DFT results

We ran DFT-PBEsol on Zr8N7 (space group C2/m, No. 12) and found that its volumetric mass density is 7.27 g/cm³, its formation energy ΔE_cp relative to the most competing phases is -1 meV/atom and its Fermi-level density of states is 0.29 per eV per atom.
We ran DFT-r2SCAN on MnPd2 (space group I4/mmm, No. 139) and found that its shear modulus is 61 GPa and its Young's modulus E is 161 GPa.
When Cr2F5 (space group C2/c, No. 15) is calculated with a learned potential, on slabs that it relaxed and DFT didn't, the weighted surface energy ⟨γ⟩ from the Wulff construction (slabs optimised with an ML potential, not with DFT) is 0.81 J/m², the area fraction of the dominant facet family in the Wulff shape (MLIP-relaxed slabs, no DFT relaxation) is 29 %, the Wulff shape flatness (MLIP-relaxed slabs, no DFT relaxation) is 1.2, the Wulff shape elongation (MLIP-relaxed slabs, no DFT relaxation) is 1.12 and the Wulff shape sphericity (MLIP-relaxed slabs, no DFT relaxation) is 0.92.
We ran DFT-r2SCAN on a neutral Pd vacancy in Pd5Ge2 (space group C2/c) and found that its vacancy formation energy of the least electronegative element is 0.95 eV and its change in net magnetic moment per vacancy is 0.00 Bohr magnetons.